Calculated properties

a mean-field microkinetic model on optB88-vdW//rev-vdW-DF2 (worse than guessing on published processes) gives CoSi2 deposition on silicon-terminated CoSi2(111) by thermal ALD with alternating pulses of Co[MeC(NMe)2]2 (first) and SiH2I2 (doses: 10 Pa for 2 s then 100 Pa for 10 s, with 5 s purges, Me-amd: N,N'-dimethylacetamidinate) (remark: this model missed its lab check; growth from the precursor alone may be false; the precursor already loosens a ligand as it lands; the model has no sink for the precursor's carbon, so any that stays limits growth; unlimited, CVD-like growth from an endless supply of gas, off the film's composition, with solid C favoured) a net Co gain per ALD cycle at a substrate temperature of 300 °C of 1.8 atoms/nm², a net Si gain per ALD cycle at a substrate temperature of 300 °C of 0.72 atoms/nm², a net Co gain per ALD cycle at a substrate temperature of 400 °C of 21 atoms/nm² and a net Si gain per ALD cycle at a substrate temperature of 400 °C of 2.8 atoms/nm².
a mean-field microkinetic model on rev-vdW-DF2 (worse than guessing on published processes) predicts that the thermal CpCo(CO)2 + O2 ALD process for Co on the Co(0001) surface (doses: 10 Pa for 2 s then 100 Pa for 10 s, with 5 s purges) (remark: this model missed its lab check; the growth of metal is probably false, as such processes give oxides; may miss an oxide, with no Hubbard U; the model has no sink for the precursor's carbon, so any that stays limits growth; self-limited growth) has a net Co gain per ALD cycle at a substrate temperature of 200 °C of 3.9 atoms/nm², a net Co gain per ALD cycle at a substrate temperature of 300 °C of 3.8 atoms/nm² and a net Co gain per ALD cycle at a substrate temperature of 400 °C of 4.0 atoms/nm².